r²SCAN+D4 predicts that cubic perovskite BaIrO₃ has a spin moment of Ir of 0.26 μB.
MS2 predicts that B2 IrLu has a spin moment of Ir of 0.00 μB.
PBEsol predicts that post-perovskite CaIrO₃ has a spin moment of Ir of 0.23 μB.